Relaxed structures from a DFT study of Na on Zn's site at the Zn core of the 30° Shockley partial in ZnTe (F-43m)

They can include metastable forms and reference structures, such as a clean host or a free molecule. Learned potentials proposed many of the starting structures, and made any amorphous part.

The defect in the dipole's cell (NaTe288Zn287, charge -2, net moment 1 μB), relaxed in r2SCAN:
576
Lattice="23.1802 -21.2111 1.0321 21.8721 21.2111 -1.1864 0 0 17.2967" pbc="T T T"
Te 11.875 10.117 -0.565
Zn 29.392 11.077 -0.521
Te 29.39 13.7 -0.487
Te 16.93 6.586 -0.387
Zn 26.942 7.516 -0.414
Te 19.412 10.125 -0.378
Te 26.911 10.156 -0.431
Zn 14.384 10.994 -0.447
Zn 21.91 11.016 -0.375
Te 14.413 13.655 -0.433
Zn 16.922 14.537 -0.357
Zn 24.42 14.565 -0.381
Zn 24.532 3.972 -0.267
Te 24.458 6.617 -0.35
Zn 19.427 7.471 -0.35
Te 21.922 13.665 -0.348
Te 24.46 17.209 -0.306
Zn 19.495 18.089 -0.254
Zn 22.23 0.436 -0.073
Zn 14.735 0.345 0.001
Zn 29.726 0.426 -0.021
Zn 19.9 -3.098 0.107
Zn 27.441 -3.103 0.143
Te 17.426 -3.984 0.171
Te 32.605 -3.871 0.265
Te 15.008 -7.517 0.356
Zn 32.569 -6.543 0.363
Zn 12.474 -3.079 0.356
Zn 10.017 -6.627 0.593
Te 10.001 -4.021 0.644
Zn 35.19 -3.049 0.656
Te 40.162 -4.02 0.761
Zn 5.089 -3.088 0.814
Te 42.832 -0.465 0.916
Te 5.181 -0.439 0.935
Te 35.351 -0.447 0.98
Zn 40.362 0.436 0.981
Zn 2.734 0.459 1.037
Te 40.547 3.088 1.192
Zn 5.514 3.977 1.281
Zn 35.602 4.094 1.353
Te 35.68 6.715 1.414
Zn 8.106 7.475 1.484
Te 10.689 2.976 1.567
Te 33.192 3.184 1.624
Zn 30.669 7.578 1.607
Te 30.651 10.204 1.62
Zn 13.171 3.903 1.721
Te 13.152 6.576 1.674
Te 28.204 6.635 1.736
Te 15.649 10.12 1.727
Zn 25.661 11.037 1.739
Zn 28.155 14.585 1.691
Zn 28.267 3.989 1.803
Te 20.704 6.605 1.821
Zn 15.653 7.458 1.761
Zn 23.195 7.493 1.809
Te 23.168 10.14 1.785
Zn 18.151 11.003 1.781
Te 18.173 13.657 1.805
Te 25.662 13.678 1.769
Zn 20.676 14.548 1.82
Te 18.287 3.071 1.88
Te 25.797 3.083 1.897
Zn 20.772 3.955 1.902
Te 20.728 17.198 1.898
Zn 23.233 18.106 1.871
Zn 11.17 0.303 1.984
Te 23.505 -0.453 2.096
Te 31.137 -0.348 2.098
Zn 18.499 0.428 2.098
Zn 25.979 0.439 2.065
Te 16.05 -0.472 2.17
Te 26.152 -18.101 2.289
Zn 21.171 -17.219 2.32
Te 21.175 -3.978 2.277
Te 28.738 -3.964 2.324
Zn 16.167 -3.108 2.339
Zn 23.662 -3.098 2.26
Zn 31.21 -2.961 2.323
Te 21.249 -14.57 2.396
Te 28.754 -14.573 2.407
Zn 23.753 -13.683 2.377
Te 23.775 -11.03 2.399
Zn 26.281 -10.151 2.416
Zn 18.781 -10.141 2.437
Te 18.752 -7.502 2.413
Te 26.273 -7.497 2.379
Zn 21.241 -6.622 2.364
Zn 28.78 -6.617 2.426
Zn 16.299 -13.652 2.484
Te 31.302 -11.061 2.505
Te 16.291 -11.02 2.518
Te 33.819 -7.494 2.55
Zn 13.756 -6.649 2.534
Te 13.716 -4.031 2.485
Zn 33.807 -10.17 2.608
Zn 11.282 -10.15 2.682
Te 11.267 -7.528 2.725
Zn 36.339 -6.657 2.756
Te 36.394 -4.003 2.837
Zn 8.808 -3.099 2.85
Zn 38.914 -3.118 2.927
Te 6.305 -3.996 2.951
Te 8.861 -0.473 3.086
Te 39.079 -0.461 3.121
Zn 44.067 0.449 3.095
Zn 6.441 0.484 3.088
Zn 36.607 0.482 3.108
Te 1.478 -0.449 3.185
Te 6.777 3.113 3.446
Zn 39.323 3.995 3.368
Te 36.835 3.116 3.471
Zn 9.367 3.925 3.641
Zn 34.421 7.569 3.592
Zn 31.921 4.115 3.698
Te 9.353 6.595 3.671
Te 31.919 6.733 3.76
Zn 11.873 7.45 3.817
Te 11.879 10.13 3.761
Zn 29.398 11.066 3.799
Te 29.392 13.693 3.837
Te 14.509 3.051 3.939
Te 16.935 6.594 3.94
Zn 26.946 7.514 3.901
Te 19.414 10.127 3.946
Te 26.914 10.154 3.891
Zn 14.387 11.002 3.881
Zn 21.912 11.017 3.949
Te 14.412 13.665 3.895
Zn 24.422 14.566 3.941
Te 29.504 3.112 3.974
Zn 16.997 3.939 4.023
Zn 24.533 3.969 4.047
Te 24.462 6.615 3.97
Zn 19.432 7.475 3.976
Te 21.924 13.665 3.974
Zn 16.922 14.542 3.967
Te 24.462 17.209 4.013
Zn 29.68 0.455 4.093
Te 22.055 3.078 4.077
Zn 19.494 18.093 4.071
Zn 22.242 0.436 4.243
Te 12.356 -0.498 4.312
Te 19.777 -0.456 4.269
Te 27.225 -0.451 4.252
Zn 14.789 0.424 4.32
Te 24.938 -3.977 4.44
Zn 19.907 -3.099 4.431
Te 22.4 -18.111 4.474
Zn 24.917 -17.215 4.459
Te 24.996 -14.562 4.536
Te 22.501 -7.503 4.53
Zn 24.999 -6.625 4.529
Te 17.436 -3.991 4.5
Zn 27.437 -3.096 4.451
Te 17.516 -14.57 4.632
Zn 20.009 -13.681 4.567
Zn 27.516 -13.69 4.571
Te 20.024 -11.034 4.593
Te 27.54 -11.029 4.585
Zn 22.52 -10.151 4.56
Te 30.062 -7.492 4.606
Zn 17.492 -6.627 4.58
Te 32.568 -3.89 4.562
Zn 12.456 -3.108 4.638
Zn 15.034 -10.153 4.693
Zn 30.058 -10.164 4.66
Te 15.012 -7.525 4.686
Zn 32.566 -6.565 4.684
Te 12.537 -11.015 4.829
Zn 10.022 -6.648 4.911
Te 10.003 -4.033 4.982
Zn 35.101 -3.118 4.985
Te 40.16 -4.014 5.083
Zn 5.092 -3.088 5.131
Te 42.804 -0.46 5.242
Te 5.19 -0.44 5.241
Te 35.366 -0.445 5.313
Zn 40.327 0.442 5.298
Zn 2.743 0.461 5.349
Zn 10.047 0.304 5.408
Te 40.538 3.09 5.519
Zn 5.531 3.973 5.62
Zn 35.677 4.063 5.663
Te 35.668 6.689 5.736
Zn 33.145 0.724 5.82
Te 10.586 2.969 5.809
Zn 8.116 7.457 5.843
Te 33.161 3.285 5.904
Zn 30.667 7.575 5.937
Te 30.652 10.202 5.95
Te 13.127 6.524 5.999
Te 15.642 10.1 6.049
Zn 28.147 14.578 6.014
Zn 13.136 3.821 6.054
Zn 28.25 4.004 6.118
Te 20.707 6.604 6.144
Te 28.198 6.644 6.065
Zn 15.629 7.431 6.086
Zn 23.198 7.49 6.131
Te 23.167 10.136 6.108
Zn 18.145 10.992 6.104
Zn 25.659 11.031 6.061
Te 18.174 13.649 6.124
Te 25.656 13.671 6.092
Zn 20.677 14.545 6.142
Te 18.296 3.07 6.208
Te 25.788 3.087 6.223
Zn 20.779 3.955 6.227
Te 20.735 17.195 6.216
Zn 23.241 18.105 6.192
Te 23.497 -0.454 6.426
Te 30.934 -0.445 6.367
Zn 18.506 0.426 6.412
Zn 25.965 0.445 6.392
Te 16.056 -0.465 6.484
Te 26.163 -18.102 6.612
Zn 21.166 -17.218 6.645
Te 21.174 -3.98 6.604
Te 28.737 -3.963 6.648
Zn 16.156 -3.106 6.649
Zn 23.659 -3.099 6.585
Te 21.245 -14.57 6.72
Te 28.759 -14.577 6.738
Zn 23.75 -13.682 6.7
Te 23.774 -11.03 6.722
Zn 26.28 -10.151 6.739
Te 18.75 -7.507 6.741
Te 26.271 -7.497 6.702
Zn 21.238 -6.625 6.689
Zn 28.779 -6.622 6.748
Zn 31.258 -3.096 6.69
Zn 16.292 -13.664 6.808
Te 31.304 -11.072 6.841
Te 16.286 -11.031 6.844
Zn 18.777 -10.147 6.762
Zn 13.752 -6.632 6.849
Te 13.701 -4.014 6.802
Zn 33.806 -10.17 6.935
Te 33.818 -7.493 6.876
Zn 11.281 -10.145 7.01
Te 11.267 -7.523 7.056
Zn 36.335 -6.644 7.08
Te 36.375 -3.979 7.164
Zn 8.768 -3.063 7.153
Zn 38.909 -3.12 7.247
Te 6.288 -4.008 7.273
Zn 6.481 0.395 7.409
Zn 44.08 0.449 7.401
Te 8.874 -0.508 7.544
Te 39.054 -0.459 7.453
Te 1.491 -0.45 7.5
Zn 36.59 0.489 7.551
Zn 39.322 3.996 7.696
Te 6.762 3.059 7.783
Te 36.821 3.122 7.826
Zn 34.425 7.557 7.924
Zn 9.353 3.794 7.986
Te 9.362 6.514 8.013
Zn 31.912 4.081 8.117
Te 31.924 6.707 8.086
Zn 11.862 7.435 8.134
Te 11.876 10.117 8.081
Zn 29.394 11.072 8.121
Zn 26.939 7.517 8.232
Te 26.911 10.157 8.217
Zn 14.384 10.994 8.197
Te 14.414 13.658 8.207
Te 29.39 13.697 8.159
Te 14.493 3.012 8.266
Te 29.487 3.12 8.299
Zn 16.972 3.925 8.339
Te 16.931 6.584 8.26
Te 24.458 6.616 8.298
Zn 19.428 7.469 8.297
Te 19.414 10.123 8.268
Zn 21.912 11.014 8.272
Te 21.924 13.663 8.298
Zn 16.925 14.535 8.285
Zn 24.422 14.564 8.265
Te 24.462 17.208 8.339
Te 22.055 3.078 8.405
Zn 24.531 3.972 8.378
Zn 19.5 18.09 8.386
Te 12.34 -0.551 8.508
Zn 29.68 0.497 8.503
Te 19.765 -0.456 8.597
Te 27.229 -0.453 8.573
Zn 14.737 0.344 8.649
Zn 22.23 0.434 8.57
Te 22.403 -18.111 8.792
Zn 24.919 -17.215 8.777
Te 17.425 -3.986 8.82
Te 24.937 -3.977 8.764
Zn 19.899 -3.099 8.755
Zn 27.436 -3.102 8.785
Te 24.994 -14.562 8.858
Zn 20.008 -13.683 8.891
Zn 27.511 -13.686 8.892
Te 20.023 -11.037 8.918
Te 27.538 -11.026 8.908
Zn 22.52 -10.153 8.885
Te 22.501 -7.505 8.855
Te 30.059 -7.486 8.931
Zn 17.486 -6.624 8.904
Zn 24.999 -6.628 8.854
Te 32.584 -3.897 8.92
Te 17.511 -14.571 8.959
Zn 15.031 -10.151 9.016
Zn 30.054 -10.154 8.98
Te 15.006 -7.522 9.005
Zn 32.569 -6.577 9.016
Zn 12.474 -3.08 9.005
Te 12.536 -11.025 9.152
Zn 10.017 -6.629 9.241
Te 10.001 -4.022 9.293
Zn 35.124 -3.06 9.334
Te 40.167 -4.022 9.393
Zn 5.091 -3.087 9.46
Te 42.829 -0.463 9.55
Te 5.183 -0.439 9.579
Zn 40.362 0.444 9.602
Te 35.262 -0.406 9.7
Zn 2.737 0.46 9.677
Te 40.546 3.09 9.837
Zn 5.515 3.977 9.928
Zn 35.648 4.068 10.032
Te 35.668 6.692 10.072
Zn 8.107 7.473 10.133
Te 10.689 2.976 10.215
Te 33.157 3.261 10.283
Te 13.152 6.575 10.322
Zn 30.662 7.58 10.254
Te 30.649 10.205 10.267
Zn 28.154 14.586 10.336
Zn 13.172 3.902 10.369
Te 28.197 6.642 10.39
Zn 15.654 7.455 10.407
Te 15.651 10.117 10.37
Te 23.167 10.139 10.433
Zn 18.153 11 10.426
Zn 25.66 11.037 10.388
Te 18.176 13.654 10.447
Te 25.661 13.678 10.417
Te 18.288 3.07 10.529
Zn 28.252 4.002 10.475
Te 20.703 6.604 10.47
Zn 23.194 7.492 10.458
Zn 20.679 14.547 10.465
Te 20.732 17.196 10.538
Zn 23.236 18.105 10.515
Zn 11.17 0.303 10.632
Te 25.79 3.085 10.55
Zn 20.773 3.954 10.552
Te 23.496 -0.455 10.746
Te 30.886 -0.455 10.703
Zn 18.501 0.427 10.747
Zn 25.963 0.443 10.716
Te 16.052 -0.472 10.818
Te 26.154 -18.101 10.935
Te 21.173 -3.981 10.926
Zn 23.659 -3.1 10.91
Zn 21.173 -17.218 10.965
Te 21.246 -14.57 11.044
Zn 23.751 -13.684 11.025
Te 23.773 -11.032 11.047
Te 26.267 -7.502 11.028
Zn 21.237 -6.625 11.013
Te 28.722 -3.976 10.98
Zn 16.167 -3.108 10.987
Zn 31.23 -3.095 11.027
Zn 33.194 0.729 10.973
Te 28.754 -14.573 11.055
Zn 16.292 -13.663 11.137
Zn 26.279 -10.156 11.066
Zn 18.776 -10.147 11.086
Te 18.749 -7.507 11.062
Zn 28.774 -6.634 11.08
Te 13.716 -4.032 11.134
Te 31.302 -11.063 11.154
Te 16.285 -11.029 11.167
Te 33.826 -7.503 11.201
Zn 13.755 -6.65 11.183
Zn 11.282 -10.152 11.333
Zn 33.81 -10.18 11.257
Te 11.267 -7.53 11.375
Zn 36.346 -6.661 11.397
Te 36.407 -4.002 11.468
Zn 8.807 -3.098 11.498
Te 6.304 -3.995 11.598
Zn 38.938 -3.133 11.567
Te 8.86 -0.473 11.734
Zn 6.439 0.483 11.736
Zn 44.08 0.451 11.724
Te 1.487 -0.45 11.825
Te 39.145 -0.48 11.757
Zn 36.689 0.416 11.825
Zn 39.326 3.992 12.018
Te 6.776 3.112 12.095
Te 36.846 3.077 12.137
Zn 9.366 3.924 12.289
Te 9.353 6.594 12.32
Zn 34.427 7.569 12.258
Te 31.912 6.765 12.416
Te 11.88 10.126 12.411
Zn 29.394 11.073 12.444
Zn 31.924 4.163 12.451
Zn 11.873 7.447 12.466
Te 26.911 10.156 12.541
Zn 14.389 10.995 12.524
Te 14.418 13.655 12.533
Te 29.389 13.699 12.483
Te 14.508 3.051 12.587
Te 29.511 3.117 12.63
Te 16.934 6.594 12.588
Te 24.459 6.616 12.622
Zn 19.431 7.476 12.625
Zn 26.942 7.515 12.56
Te 19.413 10.128 12.594
Zn 21.911 11.018 12.598
Te 21.922 13.666 12.623
Zn 16.928 14.532 12.613
Zn 24.42 14.567 12.59
Te 22.055 3.079 12.729
Zn 16.997 3.939 12.672
Zn 24.533 3.97 12.707
Te 24.459 17.21 12.662
Zn 19.505 18.089 12.715
Zn 29.631 0.471 12.839
Te 19.777 -0.456 12.92
Te 27.194 -0.456 12.911
Zn 22.242 0.436 12.899
Te 12.355 -0.497 12.96
Zn 14.789 0.424 12.968
Te 22.403 -18.109 13.117
Zn 24.919 -17.215 13.105
Te 17.436 -3.992 13.148
Te 24.934 -3.979 13.09
Zn 19.906 -3.099 13.08
Zn 27.434 -3.102 13.12
Te 24.998 -14.562 13.183
Zn 20.008 -13.684 13.216
Zn 27.517 -13.69 13.219
Te 20.021 -11.037 13.242
Te 27.541 -11.029 13.234
Zn 22.518 -10.153 13.21
Te 22.499 -7.505 13.179
Zn 17.492 -6.628 13.229
Zn 24.996 -6.628 13.181
Te 32.6 -3.9 13.23
Te 17.513 -14.574 13.283
Zn 15.036 -10.153 13.344
Zn 30.06 -10.166 13.31
Te 15.013 -7.526 13.335
Te 30.065 -7.493 13.257
Zn 32.575 -6.58 13.337
Zn 12.456 -3.107 13.286
Te 12.539 -11.016 13.479
Zn 10.021 -6.645 13.559
Te 10.002 -4.031 13.63
Zn 35.154 -3.104 13.628
Zn 33.132 0.721 13.624
Te 40.175 -4.027 13.726
Zn 5.09 -3.088 13.779
Te 42.849 -0.465 13.88
Te 5.188 -0.44 13.889
Zn 40.389 0.449 13.932
Te 35.448 -0.469 14.001
Zn 2.74 0.461 13.998
Zn 10.045 0.304 14.057
Te 40.548 3.095 14.165
Zn 5.529 3.972 14.269
Zn 35.661 4.032 14.326
Te 35.67 6.668 14.389
Te 10.585 2.968 14.458
Zn 8.116 7.457 14.491
Te 33.167 3.22 14.572
Te 13.127 6.523 14.648
Zn 30.649 7.6 14.59
Te 30.646 10.221 14.597
Zn 13.135 3.82 14.703
Te 28.196 6.636 14.717
Zn 15.628 7.432 14.735
Te 15.641 10.101 14.698
Zn 25.658 11.034 14.712
Te 25.654 13.673 14.741
Zn 28.145 14.58 14.663
Zn 28.268 3.989 14.799
Te 20.706 6.605 14.794
Zn 23.196 7.492 14.783
Te 23.166 10.138 14.757
Zn 18.144 10.992 14.754
Te 18.172 13.649 14.778
Zn 20.675 14.545 14.792
Zn 23.238 18.105 14.843
Te 18.295 3.071 14.857
Te 25.797 3.089 14.878
Zn 20.778 3.956 14.878
Te 20.732 17.196 14.87
Te 31.023 -0.407 14.978
Te 16.056 -0.464 15.133
Te 23.497 -0.453 15.082
Zn 18.506 0.427 15.062
Zn 25.964 0.448 15.064
Zn 23.658 -3.099 15.237
Te 26.162 -18.102 15.26
Zn 21.172 -17.216 15.291
Zn 23.753 -13.68 15.348
Zn 21.237 -6.625 15.338
Te 21.172 -3.981 15.253
Te 28.75 -3.954 15.3
Zn 16.156 -3.105 15.297
Zn 31.268 -3.059 15.339
Te 21.25 -14.568 15.367
Te 28.759 -14.577 15.387
Te 23.777 -11.028 15.37
Zn 18.775 -10.149 15.411
Zn 26.282 -10.147 15.388
Te 18.749 -7.509 15.39
Te 26.276 -7.493 15.35
Zn 28.784 -6.612 15.399
Te 13.701 -4.012 15.45
Zn 16.288 -13.671 15.461
Te 31.305 -11.073 15.49
Te 16.286 -11.036 15.493
Te 33.821 -7.496 15.531
Zn 13.753 -6.63 15.497
Zn 33.806 -10.171 15.585
Zn 11.281 -10.139 15.657
Te 11.267 -7.518 15.702
Zn 36.346 -6.666 15.722
Te 36.407 -4.014 15.795
Zn 8.767 -3.062 15.802
Te 6.286 -4.007 15.922
Zn 38.93 -3.131 15.892
Te 39.16 -0.478 16.074
Zn 6.477 0.395 16.059
Zn 44.083 0.45 16.061
Te 8.871 -0.507 16.193
Te 1.495 -0.45 16.153
Zn 36.715 0.432 16.252
Zn 39.318 3.995 16.347
Te 6.761 3.059 16.432
Te 36.838 3.102 16.477
Zn 9.351 3.794 16.634
Zn 34.43 7.568 16.568
Te 9.361 6.514 16.662
Te 31.924 6.741 16.717
Zn 11.861 7.436 16.783
Te 14.493 3.012 16.915
Zn 31.953 4.137 16.856
Na 32.968 0.847 17.048
Te 29.527 3.089 16.952
Zn 16.971 3.927 16.987
Te 22.055 3.079 17.054
Te 12.339 -0.55 17.156
Te 19.765 -0.455 17.246
Te 27.255 -0.456 17.222
Te 22.404 -18.11 17.442
Zn 24.919 -17.215 17.426
Te 24.94 -3.977 17.41
Te 24.995 -14.561 17.506
Zn 20.012 -13.682 17.54
Zn 27.511 -13.683 17.54
Zn 22.522 -10.151 17.533
Te 22.504 -7.503 17.503
Zn 25.001 -6.626 17.503
Te 17.519 -14.571 17.607
Te 20.026 -11.035 17.566
Te 27.54 -11.023 17.556
Zn 30.056 -10.147 17.628
Te 30.065 -7.479 17.578
Zn 17.488 -6.621 17.552
Zn 15.034 -10.146 17.663
Te 12.539 -11.015 17.795
